Calculated properties

amorphous In-Ga-Zn oxide (In:Ga:Zn = 1:2:1), Ga atom (neighbours O at 1.84, 1.86 and 1.87 Å; H at 1.60 Å; nearest metal Zn at 3.01 Å; 1.6 Å from the defect) at an O vacancy holding one H (charge +1; as H on metal; the missing O was bonded to 2 Ga and 1 Zn; nearest metals Ga at 1.7 Å, Zn at 2.2 Å, Ga at 2.9 Å, Ga at 3.0 Å and Zn at 3.3 Å) by r2SCAN meta-GGA (remark: such values missed their lab check; a learned potential made the glass; includes a lasting rearrangement of the glass; the sign means little, as η is near 1) -> ⁷¹Ga C_Q 13.8 MHz, asymmetry parameter η of the electric field gradient tensor 0.96
amorphous In-Ga-Zn oxide (In:Ga:Zn = 1:3:2), Ga atom (bonded to 4 O; 3.89 Å from the defect) at an O vacancy (charge 0; the missing O was bonded to 3 Ga; nearest metals Ga at 1.6 Å, Ga at 2.5 Å, Zn at 2.6 Å, Ga at 2.6 Å and Ga at 3.3 Å) by LAK on r²SCAN geometries (remark: such values missed their lab check; a learned potential made the glass) -> ⁷¹Ga C_Q 17.1 MHz